Computed values

compound	symmetry	system	functional	remark	result
rhombohedral Mg₃MoO₆(11-20) slab	R-3	-	band alignment (HSE06, as a correction to r2SCAN+rVV10)	from the mean of two faces 0.6 eV apart; about 0.7 eV less on a face of like energy	HSE06 valence band offset (hole barrier) from CdTe at the most stable surface 1.80 eV
ErCrO3	Pnma	(121) surface	band alignment (HSE06, as a correction to r2SCAN+U+rVV10)	about 0.4 eV less on a face of like energy; 4f levels left out	HSE06 valence band offset (hole barrier) from CdTe at the most stable surface 1.11 eV; barrier height min(Φe, Φh) from CdTe at the HSE06 level 1.11 eV